Compound & Symmetry & Case & Theory & Result \\
\hline
Al2 Zr1 & Fddd, orthorhombic & - & rSCAN & DOS within ~0.2 eV of E$_{F}$ 0.747 states/eV per atom \\
B1 TiC & - & - & revPBE & DOS within ~0.2 eV of E$_{F}$ 0.149 states/eV per atom \\
Co6 Nb1 W1 & P$\bar{6}$m2, hexagonal & ferromagnetic (0001) planes stacked antiferromagnetically & PBEsol & DOS within ~0.2 eV of E$_{F}$ 1.018 states/eV per atom; highest spin moment of any atom 0.000 μB \\
Co3 Pd1 Si4 & R3, rhombohedral & -2% (10$\bar{1}$0) biaxial strain & PBE & DOS within ~0.2 eV of E$_{F}$ 0.411 states/eV per atom \\
AgCo2Ni & Pmm2 & - & r2SCAN & DOS within ~0.2 eV of E$_{F}$ 0.900 states/eV per atom; Fermi-surface average of v$_{F}$ 2.956 10⁵ m/s; spin polarisation near the Fermi level -68.70 %; highest spin moment of any atom 2.024 μB \\
Zr2TiWSi4 & Pmm2 & - & r2SCAN+rVV10 & DOS within ~0.2 eV of E$_{F}$ 0.397 states/eV per atom \\
C1 Ge2 Pb2 Sn1 & I$\bar{4}$m2, tetragonal & - & LAK & DOS within ~0.2 eV of E$_{F}$ 0.255 states/eV per atom \\
Ni1 Si1 & Pmmn, orthorhombic & uniaxial [010] strain of +2.4%, laterally clamped & LDA & DOS within ~0.2 eV of E$_{F}$ 0.280 states/eV per atom; Fermi-surface average of v$_{F}$ 5.705 10⁵ m/s \\
TaGeSi & Cm & - & PBE & DOS within ~0.2 eV of E$_{F}$ 0.275 states/eV per atom \\
MgRuP2 & R3m & - & revPBE & DOS within ~0.2 eV of E$_{F}$ 0.873 states/eV per atom; Fermi-surface average of v$_{F}$ 3.353 10⁵ m/s \\
Al1 As2 Tl1 & P4/mmm, tetragonal & - & PBE & DOS within ~0.2 eV of E$_{F}$ 0.415 states/eV per atom; Fermi-surface average of v$_{F}$ 7.933 10⁵ m/s \\
Hf1 Si4 Ta1 Ti2 & Pmmm, orthorhombic & - & rev-vdW-DF2 & DOS within ~0.2 eV of E$_{F}$ 0.571 states/eV per atom \\